When the solute Cu on the (111) surface of Ir [Fm-3m] (unreconstructed, with the B step (close-packed, with a triangular microfacet), on the vicinal (332) surface with terraces 12.5 Å wide, one Cu per 8.1 Å of step, with Cu attached to the step as an adatom) is calculated with DFT-PBEsol, the height relative to the unrelaxed step edge is -0.21 angstrom, the lateral offset from the unrelaxed step edge toward the lower terrace is 2.15 angstrom and the nearest Cu–Ir separation is 2.46 angstrom.

When the Bi impurity on the (110) surface of cubic Mo [Im-3m] ((5 4 -1) vicinal slab, no reconstruction, steps ∥ [1-11], terraces 11.5 Å across, 1 step-bound Bi adatom/8.1 Å of step) is calculated with DFT-PBEsol, the height relative to the unrelaxed step edge is 0.14 angstrom, the lateral offset from the unrelaxed step edge toward the lower terrace is 2.61 angstrom and the nearest Bi–Mo separation is 2.88 angstrom.